When MoFe12Bi11CsO38 (#44) is calculated with r2SCAN+rVV10, the largest local moment is 3.69 Bohr magnetons, the saturation magnetization is 0.00 T and the energetic preference for ferromagnetism over the lowest-lying alternative ordering is -261 meV per magnetic atom.

We ran r²SCAN on IrZrYO6 (#13) and found that its largest local moment is 0.78 Bohr magnetons, its saturation magnetization is 0.00 T and its energetic preference for ferromagnetism over the lowest-lying alternative ordering is -15 meV per magnetic atom.